Calculated properties

I2 Sb1 in P4/nbm | r2SCAN+D4 | frequency of ¹²¹Sb's highest NQR line 146.7 MHz
Ba1 Ga2 Se4 in Cccm | r2SCAN+rVV10 | mean electron effective mass 0.38 electron masses
Be1 P2 Si1 in P-4m2, carriers: holes, per-atom: 0.1 | PBEsol | superconducting temperature with 0.1 holes per atom 3.0 K | superconducting temperature by anisotropic theory with 0.1 holes per atom 3.1 K | electron-phonon coupling λ with 0.1 holes per atom 0.48 | logarithmic mean energy of the phonons that couple with 0.1 holes per atom 29.6 meV
W2TcAlSi5 in Fmm2 | r2SCAN | volume 13.4 Å³ per atom
Al2 Cu1 Li1 in Fm-3m | r2SCAN | formation energy -0.20 eV per atom
Ba1 Hg2 in P6/mmm | r2SCAN | net magnetic moment 0.00 μB per atom
SmSiBO5 in P31 | r2SCAN | density 5.14 g/cm³ | energy above competing phases -10 meV/atom
Ag1 As1 Si1 Te1 in Pca2₁ | at 0 K, r2SCAN | largest clamped Pockels coefficient r 3.82 pm/V | largest clamped n³r 155.1 pm/V | clamped n³r over the permittivity along the field in the best direction 11.19 pm/V